Compound; Space group; Theory; Result
Pb2Nb2O3(SeO3)4; C2/c; r2SCAN; "conduction-band density-of-states effective mass 10 mₑ; effective conduction band density of states (300 K) 8.2e+20 cm^-3; CB1–CB2 separation 0.00 eV; hole effective mass mh* 5.9 mₑ; DOS effective mass m*_DOS (holes) 9.1 mₑ; effective valence band density of states (300 K) 6.8e+20 cm^-3"
Hg2TeO3; Pma2; r²SCAN+rVV10; "conduction-band density-of-states effective mass 0.64 mₑ; effective conduction band density of states (300 K) 1.3e+19 cm^-3; CB1–CB2 separation 0.19 eV; hole effective mass mh* 0.86 mₑ; DOS effective mass m*_DOS (holes) 1.1 mₑ; effective valence band density of states (300 K) 3.1e+19 cm^-3"
PtAt2Br2; Cmmm; r²SCAN+rVV10; "conduction-band density-of-states effective mass 0.82 mₑ; effective conduction band density of states (300 K) 1.9e+19 cm^-3; CB1–CB2 separation 0.58 eV; hole effective mass mh* 1.8 mₑ; DOS effective mass m*_DOS (holes) 2.9 mₑ; effective valence band density of states (300 K) 1.2e+20 cm^-3"
AgCu(SeO4)2; P-1; r2SCAN; "conduction-band density-of-states effective mass 5.3 mₑ; effective conduction band density of states (300 K) 3.1e+20 cm^-3; ΔE to next CB (same spin) 0.04 eV; hole effective mass mh* 4.1 mₑ; DOS effective mass m*_DOS (holes) 4.4 mₑ; effective valence band density of states (300 K) 2.3e+20 cm^-3"
C10H20N2O6; P21/c; r²SCAN+rVV10; "conduction-band density-of-states effective mass 20 mₑ; effective conduction band density of states (300 K) 2.3e+21 cm^-3; CB1–CB2 separation 0.00 eV; DOS effective mass m*_DOS (holes) 26 mₑ; effective valence band density of states (300 K) 3.3e+21 cm^-3; splitting of the top two valence bands 0.00 eV"
C3H12F3N; Pnma; r²SCAN+rVV10; "conduction-band density-of-states effective mass 1.1 mₑ; effective conduction band density of states (300 K) 2.9e+19 cm^-3; CB1–CB2 separation 0.33 eV; hole effective mass mh* 14 mₑ; DOS effective mass m*_DOS (holes) 15 mₑ; effective valence band density of states (300 K) 1.5e+21 cm^-3"
MgV4O10·4H2O; P-1; r²SCAN+U; "conduction-band density-of-states effective mass 6.8 mₑ; effective conduction band density of states (300 K) 4.4e+20 cm^-3; ΔE to next CB (same spin) 0.08 eV; separation between the spin-up and spin-down conduction band minima 0.12 eV; hole effective mass mh* 4.2 mₑ; DOS effective mass m*_DOS (holes) 3.8 mₑ"
Tl3PO3S; P63; r²SCAN+rVV10; "conduction-band density-of-states effective mass 0.61 mₑ; effective conduction band density of states (300 K) 1.2e+19 cm^-3; CB1–CB2 separation 0.46 eV; hole effective mass mh* 1.5 mₑ; DOS effective mass m*_DOS (holes) 3.1 mₑ; effective valence band density of states (300 K) 1.4e+20 cm^-3"